Calculated properties

| crystal | symmetry | method | transverse speed of sound in a polycrystal [km/s] | elastic Debye temperature [K] |
|---|---|---|---|---|
| NiPd3Ge4 | Cc | MACE-MPA-0 (machine-learned potential) | 2.136 | 284.6 |